DFT results

Pu3Ru2Pb [P4/mmm] was studied in DFT (PBE), where its magnetic moment equals 1.45 μB per atom.
Within r2SCAN+rVV10, K2MgI4 [Cmmm] is found to have a magnetic moment of 0.00 μB per atom.
CoO2 [I-42d] was studied in r2SCAN+U+rVV10, where its magnetic moment equals 0.00 μB per atom.
Within DFT (PBE), MgScAlS4 [I-4] is found to have a magnetic moment of 0.00 μB per atom.
Sr4Rh3 [I-43d] was studied in DFT (r2SCAN), where its magnetic moment equals 0.00 μB per atom.
CuMg3NiO5 [Cm] was studied in r2SCAN+U, where its magnetic moment equals 0.00 μB per atom.
CaPt(CN)2 [C2/m] was studied in DFT (r2SCAN), where its magnetic moment equals 0.00 μB per atom.
Within DFT (PBE), LaRu2Si2 [I4/mmm] is found to have a magnetic moment of 0.00 μB per atom.